InCu2Ca5 in Fmmm, no. 69, neutral missing In atom, 32-atom host supercell by DFT-PBEsol → N(E) within ~0.4 eV of EF 0.728 states/eV per atom
NbHfVC3 in P3m1, no. 156, neutral missing Hf atom, 24-atom host supercell by DFT-PBEsol → N(E) within ~0.4 eV of EF 0.363 states/eV per atom